Compound & Space group & Case & Method & Remark & Result \\
\hline
one Ti atom on free-standing pristine monolayer 1H-MoS2, at 6% biaxial tension & - & - & r2SCAN+rVV10 & this method missed its lab check & depth of the deepest binding site below the free-atom energy (positive if bound) 4.39 eV; energy relative to bulk Ti at its deepest site 0.48 eV \\
a single Ir adatom at an A step (with a square microfacet), with W in every second site of its edge, of Ir(111) & - & - & transition-state theory on r2SCAN+rVV10 & this method missed its lab check on barriers; the added element's arrangement is assumed & k$_{hop}$,down per path (T = 25 °C) 360000 s⁻¹; k$_{hop}$,down per path (T = 100 °C) 8.4e+06 s⁻¹; k$_{hop}$,down per path (T = 250 °C) 3e+08 s⁻¹; k$_{hop}$,down per path (T = 400 °C) 2.2e+09 s⁻¹ \\
single gas-phase pair of neutral Li and Ta atoms & - & lowest-energy state found, with respect to the isolated atoms & scalar-relativistic r2SCAN & not checked against measurements & interaction energy at a separation of 0.4 Å 688.0 eV; interaction energy at a separation of 0.45 Å 493.6 eV; interaction energy at a separation of 0.5 Å 360.6 eV; interaction energy at a separation of 0.6 Å 203.1 eV \\
diamond cubic Si & Fd-3m & C on Si's site next to Pt on Si's site, charge -1, spin 1/2, about Cs symmetry, nucleus: Si with 1 Pt at 2.34 Å and 3 Si at 2.36 to 2.41 Å, 2.34 Å from the atom with the most spin, mean of 2 alike & HSE06 & rough, as it's sensitive to the k-mesh; the isotropic part lacks core polarization & smallest-magnitude principal value of the ²⁹Si hyperfine tensor -22.1 MHz; ²⁹Si A-tensor principal component of second-largest magnitude -23.8 MHz; ²⁹Si principal hyperfine coupling constant of largest magnitude -34.8 MHz \\
(Be, Si)-codoped w-AlN with Be on 12.5% and Si on 12.5% of cation sites & - & zero stress, single Al$_{36}$Be$_{6}$Si$_{6}$N$_{48}$ SQS, homogeneous polarization switching via the nonpolar h-BN-like phase & r²SCAN & not checked against measurements & polarization switching barrier 278.7 meV per formula unit; energy of the polarization-reversed state with respect to the starting state, for a fixed dopant arrangement -0.4 meV per formula unit; c-axis spontaneous polarization, half the polarization change on switching 139.7 μC cm⁻² \\
Al_3 on single-layer WSe$_{2}$ & - & most stable isomer not lying flat on the surface & r2SCAN+rVV10 & - & min. d(Al–Al), intracluster 2.51 angstrom; d$_{min}$(Se_surf) 2.60 angstrom; cluster charge by Bader (QTAIM) partitioning 0.57 e; sum of the Hirshfeld spin moments of the cluster atoms 0.7 Bohr magnetons; cluster/support interaction energy with the isolated cluster kept at its adsorbed geometry (positive for attraction) 0.85 eV \\
fully strained (unrelaxed in-plane) epitaxial Ag layer on Ta(110) & - & - & RPBE & the same calculation in r2SCAN+rVV10 missed its lab check on wetting & formation energy per atom of monolayer 1 relative to the unstrained bulk metal (negative = wetting) -0.46 eV; layer 2 addition energy per atom, relative to the equilibrium bulk metal -0.11 eV; layer 3 addition energy per atom, relative to the equilibrium bulk metal 0.05 eV; γ(1 ML/substrate) − γ(bare substrate), with μ$_{metal}$ = E$_{bulk}$ -0.93 J m⁻²; binding energy per atom of the first monolayer relative to free atoms (positive = bound) 2.47 eV; ΔE$_{bury}$ per atom (first ML beneath one substrate layer) 1.40 eV \\
the aqueous cleavage of the Si-N bond of Si(NHSiH3)3-NH2 (a cluster model of silicon nitride) by H2F3⁻ & - & 3 further explicit waters, etchant at 1 mol/L, associative path & PBE0-D3(BJ)/SMD//B3LYP-D4 & this method missed its lab check; the change with temperature is unreliable; ωB97M-V's Si-N barriers are far below those from measured etch rates & log10 k (Eyring, per bond, k in s⁻¹, 80 °C, 1 M etchant) 7.1 \\
splitting of the SiH(OH)-Si bond by F⁻ at a (100)-type edge atom of a water-solvated ten-atom silicon cage with dangling bonds saturated by hydrogen & - & 3 additional explicit water molecules, 1 M etchant, associative mechanism & ωB97M-V/C-PCM//B3LYP-D4 & this method missed its lab check & Gibbs free energy barrier at 25 °C (largest rise from the reactants or any preceding minimum) 44.3 kJ/mol; log10 k (Eyring, per bond, k in s⁻¹, 25 °C, 1 M etchant) 5.0 \\
amorphous InGaZnO_x (In/Ga/Zn molar ratio 1/1/4) & - & O atom (bonded to 1 In, 1 Ga and 1 Zn; 3.78 Å from the defect) at interstitial H (charge -1; as a hydroxyl; nearest metals Zn at 2.4 Å, Zn at 2.4 Å, Ga at 3.1 Å, In at 3.4 Å and Ga at 3.4 Å) & r²SCAN & such values missed their lab check; a learned potential made the glass; metals trap two of the electrons, and in HSE06 such forms are almost never as stable as charge +1 & C_Q (e²qQ/h) of ¹⁷O 5.12 MHz; electric field gradient asymmetry parameter 0.46 \\
gas-phase dissociation HMe-amd → CH3NHCNCH3 + CH3 & - & parent molecule: N,N'-dimethylacetamidine & PBE0-D3(BJ)//ωB97X-D3(BJ) & not checked against measurements & BDE(0 K) 3.70 eV \\
wurtzite ZnO & P6$_{3}$mc & substitutional P on the Zn site, +3 charge state, excluding phonon scattering by free carriers, isotropic average & HSE06 (partly with r2SCAN force constants) + T-matrix and Boltzmann transport & the same calculation in r2SCAN missed its lab check on dopants that give free carriers; the defect's scattering is probably a little low & number density of defects degrading the 300 K lattice thermal conductivity by 10% 3.9e+18 cm⁻³; number density of defects degrading the 300 K lattice thermal conductivity by 50% 7e+19 cm⁻³ \\
amorphous InGaZnO_x (In/Ga/Zn molar ratio 5/1/6) & - & Ga atom (bonded to 5 O; 3.81 Å from the defect) at interstitial H (charge -1; as a hydroxyl; nearest metals Zn at 2.4 Å, Zn at 2.5 Å, In at 2.7 Å, Zn at 2.9 Å and Zn at 3.3 Å) & HSE06 on r2SCAN geometries & such values missed their lab check; a learned potential made the glass; it may ionize in a larger cell; metals trap two of the electrons, and in HSE06 such forms are almost never as stable as charge +1 & ⁷¹Ga quadrupole coupling C_Q (eQV_zz/h) -22.1 MHz \\
InGaZnO$_{4}$ & P2/m & substitutional Al on the Zn site adjacent to substitutional Al on the Ga site, Ga and Zn ordered in rows, charge +1, atom: Al with 5 O at 1.82 to 2.06 Å, part of the defect & HSE06 ΔSCF on r2SCAN geometries & such values missed their lab check, which had only other elements & Al 2p BE shift referenced to the aluminum-on-gallium defect with charge 0 0.47 eV \\
ZrNiAl-type YPdAl & - & r²SCAN geometry & r2SCAN + SOC + Boltzmann transport with a constant mean free path & not checked against measurements & transverse orbital magnetoresistance Δρ/ρ at Bλ = 100 T nm (averaged over three axes) 2.6 %; transverse orbital magnetoresistance Δρ/ρ at Bλ = 1000 T nm (averaged over three axes) 61 %; orbital Δρ/ρ (B ∥ I, three-axis average, Bℓ = 100 T nm) 1.3 %; orbital Δρ/ρ (B ∥ I, three-axis average, Bℓ = 1000 T nm) 27 % \\
bare TiN(100) surface & - & reaction [C2H2N3]* + Ru(EtCp)2 → EtCp* + [C2H2N3]Ru(EtCp)* (Ru(EtCp)2 = bis(ethylcyclopentadienyl)ruthenium) at a full inhibitor layer of 1,2,4-triazole (bound by triazole → C2H2N3* + ½ H2; 5.6 per nm²), less one molecule per cell,, 1.78 nm² slab cell, gas phase at 10 Pa & transition-state theory on rev-vdW-DF2//r2SCAN+rVV10 & not checked against measurements; a lower path may exist; from a constrained structure, not a true saddle; the final products' energy is unknown; with estimated vibrations & log₁₀ of the net reaction rate per surface site (s⁻¹) at 150 °C, side reactions ignored -60.0; log₁₀ of the net reaction rate per surface site (s⁻¹) at 250 °C, side reactions ignored -48.7; log₁₀ of the net reaction rate per surface site (s⁻¹) at 350 °C, side reactions ignored -41.0 \\